| formula | space group | theory | density of states N(E) averaged over approximately E<sub>F</sub> ± 0.2 eV [states/eV per atom] |
|---|---|---|---|
| Y<sub>3</sub>Se<sub>2</sub> | R-3c | r2SCAN | 0.760 |